Calculated properties

When a shorted capacitor of polar (Pca21) HfO2 (001) between Ti-ended TiN(111) electrodes (8 cation planes thick, rock-salt TiN strained to fit the film, abrupt single-domain model, polarization counted from cubic fluorite, with 1/2 F added for each outermost cation at its top interface, polarized away from the top interface) is calculated with RPBE on r2SCAN+rVV10 geometries (remark: not checked against measurements; includes any change in the interface's reconstruction), the energy change from the stoichiometric interface (relative to F2 at 0 K, uncorrected) is -3.92 eV per F added.